{"formula": "Nb11W", "sg": "Immm", "xc": "PET-OMat-S (machine-learned potential)", "bulk modulus K [GPa]": 177}
{"formula": "In3Ga2As2PSb2", "sg": "C2", "xc": "PET-OMat-S (machine-learned potential)", "bulk modulus K [GPa]": 47}
{"formula": "Nb2Zr2B3", "sg": "C2/m", "xc": "PET-OMAD-S (machine-learned potential)", "bulk modulus K [GPa]": 157}
{"formula": "Sr4CaZn", "sg": "P4/mmm", "xc": "DFT-PBEsol", "bulk modulus K [GPa]": 16}
{"formula": "ordered Sn0.6Si0.4", "sg": "Imma", "xc": "GFN1-xTB (tight binding)", "bulk modulus K [GPa]": 66}
{"formula": "HfZr5C3O2", "sg": "Cm", "xc": "MACE-MPA-0 (machine-learned potential)", "bulk modulus K [GPa]": 184}
{"formula": "ordered Cd0.8Hg0.2Te", "sg": "I-4m2", "xc": "Stillinger-Weber (force field)", "bulk modulus K [GPa]": 43}
{"formula": "Ca2YAgSe4", "sg": "P2/m", "xc": "PET-OMAD-S (machine-learned potential)", "bulk modulus K [GPa]": 58}
{"formula": "NaCd2InS4", "sg": "Cm", "xc": "MACE-MPA-0 (machine-learned potential)", "bulk modulus K [GPa]": 41}
{"formula": "La2Pt8Cu2AlGa3", "sg": "Pm", "xc": "PET-OMat-S (machine-learned potential)", "bulk modulus K [GPa]": 129}
{"formula": "MgCuAgI4", "sg": "I-4", "xc": "DFT-r2SCAN", "bulk modulus K [GPa]": 17}
{"formula": "Ba2Au6AgZn", "sg": "C2/m", "xc": "DFT-r2SCAN", "bulk modulus K [GPa]": 63}
{"formula": "VMoRu", "sg": "P4/nmm", "xc": "MACE-MPA-0 (machine-learned potential)", "bulk modulus K [GPa]": 289}
{"formula": "Hf2AlB6", "sg": "P6/mmm", "xc": "DFT-PBEsol", "bulk modulus K [GPa]": 241}
{"formula": "InAl2P2Sb", "sg": "Cm", "xc": "PET-OMat-S (machine-learned potential)", "bulk modulus K [GPa]": 62}
{"formula": "Sn3CdTe4", "sg": "Cmmm", "xc": "PET-OMAD-S (machine-learned potential)", "bulk modulus K [GPa]": 43}
{"formula": "Pt4Pd5Zn4", "sg": "I4/m", "xc": "PET-OMat-S (machine-learned potential)", "bulk modulus K [GPa]": 166}
{"formula": "Zr5AlPb2", "sg": "I4/mcm", "xc": "MACE-MPA-0 (machine-learned potential)", "bulk modulus K [GPa]": 98}
{"formula": "K2Li2RhO4", "sg": "C2/m", "xc": "MACE-MPA-0 (machine-learned potential)", "bulk modulus K [GPa]": 61}
{"formula": "Y3C", "sg": "Immm", "xc": "DFT-PBEsol", "remark": "doubtful: it relaxed to a cell whose proportions differ from the given one's by over 8%", "bulk modulus K [GPa]": 58}
{"formula": "SnGe4CSi2", "sg": "P1", "xc": "DFT-r2SCAN", "bulk modulus K [GPa]": 90}
{"formula": "Co4Ni2Al9", "sg": "R3", "xc": "PET-OMat-S (machine-learned potential)", "bulk modulus K [GPa]": 134}
{"formula": "PbBi2O6", "sg": "P-31m", "xc": "DFT-r2SCAN", "bulk modulus K [GPa]": 87}
{"formula": "SrCa3MgIn3", "sg": "R3m", "xc": "PET-OMat-S (machine-learned potential)", "bulk modulus K [GPa]": 31}
{"formula": "AgSi2P3", "sg": "Cm", "xc": "SOGGA", "bulk modulus K [GPa]": 98}
{"formula": "Nb3Si5C8", "sg": "P3m1", "xc": "PET-MAD-S 1.6 (machine-learned potential)", "bulk modulus K [GPa]": 201}
{"formula": "Ti2NiSi2", "sg": "P4/mbm", "xc": "DFT-PBEsol", "bulk modulus K [GPa]": 172}
{"formula": "ScCo4Sb2", "sg": "P42/mnm", "xc": "DFT-PBEsol", "bulk modulus K [GPa]": 143}
{"formula": "BaYCuSe3", "sg": "P21/m", "xc": "DFT-PBEsol", "bulk modulus K [GPa]": 49}
{"formula": "TaPtCu4", "sg": "F-43m", "xc": "DFT-HSE06", "bulk modulus K [GPa]": 202}
{"formula": "Zn3Al2Se6", "sg": "R3", "xc": "MACE-MPA-0 (machine-learned potential)", "bulk modulus K [GPa]": 46}
{"formula": "Cd3Hg2Se2Te3", "sg": "Cm", "xc": "PET-OMAD-S (machine-learned potential)", "bulk modulus K [GPa]": 44}